Computed values

cubic yttrium(III) oxide, (Ge_Y–N_O) defect complex, charge +3, spin 1/2, on the Y site with 6 O at a mean 2.28 Å, about C1 symmetry, nucleus: Y with 6 O at 2.20 to 2.42 Å, 3.27 Å from the atom with the most spin
functional: r²SCAN on HSE06 geometries
remark: the isotropic part lacks core polarization
isotropic hyperfine constant a of yttrium-89: -6.84 MHz
A_dip(⁸⁹Y) (A∥ = A_iso + 2A_dip): -0.85 MHz